When decohesion at a (110) layer of interstitial hydrogen atoms in cubic gallium monoarsenide [F4̄3m, No. 216] (H sheet density 8.8 nm⁻² (2 per primitive in-plane cell), no net charge, cleaved between atomic layers 2.00 Å apart, mixed Ga/As termination on each side) is calculated with r2SCAN+rVV10 on r2SCAN geometries (remark: not checked against measurements; the guests' form in the crystal is probably only metastable), the rigid ΔW_sep per H atom (doped minus pure crystal) is -0.14 eV, the rigid-block cohesive strength estimated at the separation of maximum traction in r2SCAN is 16.2 GPa and the peak traction change Δσ_max/σ_max,0 relative to the pure crystal (estimated at the r²SCAN peak opening) is -6.2 %.
We ran r2SCAN on cleavage through a sheet of interstitial H in the (111) plane of C [Fd-3m] (18.24 H per nm² or 1 per primitive cell of the plane, neutral cell, cut between atomic planes 1.54 Å apart) (remark: not checked against measurements; the guests by themselves already part the crystal) and found that its rigid ΔW_sep per H atom (doped minus pure crystal) is -3.85 eV.
When decohesion at a (0001) layer of interstitial hydrogen atoms in hexagonal elemental ruthenium [P6₃/mmc, No. 194] (31.58 H atoms/nm² (2 per primitive in-plane cell), charge-neutral supercell, cleaved between atomic layers 2.13 Å apart) is calculated with RPBE on rescaled r2SCAN geometries (remark: not checked against measurements), the rigid ΔW_sep per H atom (doped minus pure crystal) is -0.38 eV, the rigid-block cohesive strength estimated at the separation of maximum traction in r2SCAN is 27.6 GPa and the peak traction change Δσ_max/σ_max,0 relative to the pure crystal (estimated at the r²SCAN peak opening) is -19.0 %.
When cleavage through a sheet of interstitial H in the (111) plane of Ge [Fd-3m] (14.31 H per nm² or 2 per primitive cell of the plane, neutral cell, cut between atomic planes 2.46 Å apart) is calculated with r2SCAN (remark: not checked against measurements; the guests by themselves already part the crystal), the rigid ΔW_sep per H atom (doped minus pure crystal) is -1.06 eV, the maximum traction under rigid separation is 0.25 GPa and the relative change in peak traction with respect to the pure crystal is -98.5 %.
We ran PBEsol on rescaled r2SCAN geometries on decohesion at a (111) layer of interstitial hydrogen atoms in cubic copper [Fm3̄m, No. 225] (1 H per 3 primitive in-plane unit cells (planar density 6.03 × 10¹⁴ cm⁻²), electrically neutral cell, fracture plane between layers initially 2.06 Å apart) (remark: not checked against measurements) and found that its rigid ΔW_sep per H atom (doped minus pure crystal) is -0.57 eV, its rigid-block cohesive strength estimated at the separation of maximum traction in r2SCAN is 21.2 GPa and its peak traction change Δσ_max/σ_max,0 relative to the pure crystal (estimated at the r²SCAN peak opening) is -10.5 %.
When cleavage through a sheet of interstitial H in the (111) plane of Al [Fm-3m] (14.52 H per nm² or 1 per primitive cell of the plane, neutral cell, cut between atomic planes 2.30 Å apart) is calculated with r2SCAN (remark: not checked against measurements; the guests by themselves already part the crystal), the rigid ΔW_sep per H atom (doped minus pure crystal) is 0.02 eV, the maximum traction under rigid separation is 15.9 GPa and the relative change in peak traction with respect to the pure crystal is 16.6 %.
When cleavage through a sheet of interstitial H in the (0001) plane of Co [P63/mmc] (19.12 H per nm² or 1 per primitive cell of the plane, neutral cell, cut between atomic planes 1.98 Å apart) is calculated with RPBE on rescaled PBEsol geometries (remark: not checked against measurements), the rigid ΔW_sep per H atom (doped minus pure crystal) is -0.47 eV, the σ_max of the rigid traction–separation curve (estimated at the PBEsol peak position) is 23.7 GPa and the peak traction change Δσ_max/σ_max,0 relative to the pure crystal (estimated at the PBEsol peak opening) is -17.7 %.
When decohesion at a (111) layer of interstitial hydrogen atoms in cubic elemental rhodium [Fm3̄m, No. 225] (1 H per 4 primitive in-plane unit cells (planar density 4.0 × 10¹⁴ cm⁻²), electrically neutral cell, fracture plane between layers initially 2.19 Å apart) is calculated with PBEsol on rescaled r2SCAN geometries (remark: not checked against measurements; may be of another magnetic state), the rigid ΔW_sep per H atom (doped minus pure crystal) is -0.70 eV, the rigid-block cohesive strength estimated at the separation of maximum traction in r2SCAN is 35.1 GPa and the peak traction change Δσ_max/σ_max,0 relative to the pure crystal (estimated at the r²SCAN peak opening) is -7.3 %.